Calculated properties

According to r²SCAN+rVV10//rev-vdW-DF2, Si<sub>2</sub>H<sub>6</sub>* dissociation to 2 SiH<sub>3</sub>* on Mo(110) pre-covered with 10.7 O atoms/nm² (1.12 nm² surface supercell) (remark: the same calculation in rev-vdW-DF2 missed its lab check on clean surfaces' barriers; the layer rearranges into a higher form than its reference, and a lower one may exist; an adsorbed state may be short-lived; the layer has a lower arrangement that the search missed) has an E<sub>a</sub>,rev (from separately adsorbed products) of 2.32 eV.